compound & symmetry & case & method & remark & result \\
\hline
orthorhombic Pu & Fddd & (010) slab, 9.7 Å thick film & r2SCAN & - & DOS within ~0.2 eV of E$_F$ 2.526 states/eV per atom \\
Sr2Ca2Mg & I4/mmm & (110) surface, 8.8 Å film & r2SCAN & - & computed bandgap 0.00 eV \\
monoclinic Rb$_2$ThCl$_2$I$_4$ & C2/m & V$_{\mathrm{Th}}$ (q = 0) center, relative to the pure elements, supercell of 36 atoms & HSE06 & - & formation enthalpy 9.95 eV \\
trigonal HgSnSe & P3m1 & (11$\bar{2}$0) slab, 8.3 Å thick film & TASK & - & ionisation energy 4.94 eV \\
trigonal Ge$_{10}$Si$_3$C$_3$ & P3m1 & V$_{\mathrm{Ge}}$ (q = 0) center (site 3 of 10), relative to the pure elements, supercell of 48 atoms & r2SCAN & doubtful: a label or description may not fit the structure that was computed & formation enthalpy 0.59 eV \\
RuCo4Ni & Amm2 & (110) surface, 6.4 Å film & r2SCAN & - & WF 4.51 eV \\
Sr2MnTe2F2 & P-4m2 & Bi substituting for Mn, 1 in 4 & r2SCAN & - & unit-cell edge length a 4.289 Å; unit cell dimension c 9.707 Å; mean distance between the dopant and its 4 nearest neighbours 3.020 Å; relative change in volume per atom 3.723 % \\
tetragonal ordered SrSe$_{0.8}$Te$_{0.2}$ & I4/m & (100) slab, 5.0 Å thick film & PBEsol & - & surface energy σ 0.53 J/m² \\
Y4CaSrS8 & R3m, no. 160 & neutral antisite Sr on the Y sublattice (6-fold site), 28-site supercell, all Δμ = 0 relative to the elemental phases & r2SCAN & - & formation enthalpy 2.83 eV \\
orthorhombic Hf$_2$MoPtSi$_2$ & Pmn2$_1$ & Zr$_{\mathrm{Hf}}$ center (9-fold site), 1 out of 8 & HSE06 & - & substitution energy E$_{sub}$ -0.25 eV \\
monoclinic Sc$_5$GeS$_5$ & C2/m & (100) slab, 11.0 Å thick film & HSE06 & - & WF 3.46 eV \\
FeIr2 & C2/m & (100) surface, 9.3 Å film & r2SCAN & not the ground state; doubtful & surface energy σ 2.81 J/m² \\
cubic Nb$_{15}$Ru & Pm$\bar{3}$m & V$_{\mathrm{Nb}}$ (q = 0) center (site 2 of 4), 32 atoms per supercell & r2SCAN+D3(BJ) & - & DOS within ~0.4 eV of E$_F$ 1.048 states/eV per atom \\
monoclinic Ta$_3$W$_5$C$_3$N$_5$ & Pm & - & r2SCAN & - & DOS within ~0.4 eV of E$_F$ 0.405 states/eV per atom \\
rhombohedral Fe$_3$Ga$_2$ & R$\bar{3}$m & - & OFR2 & - & DOS within ~0.2 eV of E$_F$ 0.604 states/eV per atom; spin polarization near the Fermi level -34.27 %; largest local spin magnetic moment μ$_{spin}$ 2.334 μB \\
monoclinic Pd$_4$Ni$_2$Si$_5$Ge$_3$ & Cm & - & HSE06 & doubtful: it includes the strain energy of another functional's geometry & ΔE$_f$ -0.33 eV atom⁻¹ \\
ThCr2Si2-type BaRu$_2$As$_2$ & I4/mmm & Cr$_{\mathrm{Ru}}$ center, 10% Cr doping & PBEsol & - & unit-cell edge length a 4.120 Å; unit cell dimension c 12.21 Å; mean distance between the dopant and its 4 nearest neighbours 2.427 Å; relative change in volume per atom 0.088 % \\
tetragonal ordered Ba$_{0.5}$Ca$_{0.5}$ & P4/nmm & (100) slab, 7.0 Å thick film & r2SCAN+SOC & - & WF 2.50 eV \\
orthorhombic HfV$_4$W$_4$ & Imm2 & - & PBEsol & - & mean atomic volume 15.0 Å³/atom \\
tetragonal La$_2$Pd$_3$AgP$_4$ & P$\bar{4}$m2 & - & r2SCAN & - & DOS within ~0.4 eV of E$_F$ 0.314 states/eV per atom \\
trigonal Hf$_4$In$_2$BN & P$\bar{3}$m1 & (10$\bar{1}$0) slab, 8.6 Å thick film & PET-MAD-S 1.6 (machine-learned potential) & - & surface energy σ 2.34 J/m² \\
NiAs-type BaO & P63/mmc & As substituting for O, 1 in 24 & WC & - & net magnetic moment of the simulation cell (spin only) 1 μB; largest local spin magnetic moment μ$_{spin}$ 0.582 μB \\
CTAS (Ca$_3$Al$_3$Si$_2$TaO$_{14}$) & - & Cd$_{\mathrm{Al}}$ center, 1 out of 9 & r2SCAN+rVV10 & doubtful: the cell isn't fully relaxed & substitution energy E$_{sub}$ 7.90 eV \\
rhombohedral SrHfP$_2$ & R3m & - & LDA & - & DOS within ~0.2 eV of E$_F$ 0.193 states/eV per atom; mean Fermi speed 4.996 10⁵ m/s \\
PdAgSn2 & - & (11-20) film, about 10 Å thick, with Ga for the outermost Sn & r2SCAN & - & DOS within ~0.2 eV of E$_F$ 0.453 states/eV per atom \\
monoclinic Cd$_2$TaNbO$_7$ & Cm & - & SOGGA11-X & - & energy at which optical absorption first reaches 10 per micrometre 7.313 eV; reflectance R at λ = 589 nm 7.976 %; refractive index at a wavelength of 589 nm 1.787; extinction coefficient k at 589 nm 0.000; refractive index at a wavelength of 193 nm 2.087; extinction coefficient k at 193 nm 0.000 \\
tetragonal V$_2$CoPd & P4/mmm & (110) slab, 7.4 Å thick film & HSE06 & - & computed bandgap 0.00 eV \\
AgBS2 & P21 & - & mTASK & - & effective mass of electrons 2.15 m0 \\
orthorhombic AgAsS & Pnma & Bi$_{\mathrm{As}}$ center, 1 out of 8 & HSE06 & - & substitution energy E$_{sub}$ 0.20 eV \\
monoclinic Y$_3$Ag$_8$ & C2/m & - & PBEsol & - & ΔE$_f$ -0.25 eV atom⁻¹ \\
orthorhombic LaZn$_2$In & Pmma & (001) slab, 15.3 Å thick film & r2SCAN & - & surface energy σ 0.63 J/m² \\
GeSbTe & Pnna & sheet, 1 layer & r2SCAN+D3(BJ) & - & average distance from each atom to its closest neighbor 2.604 Å; distance between the outermost atomic planes 3.660 Å; unit-cell edge length a 5.479 Å; lattice parameter b 11.13 Å \\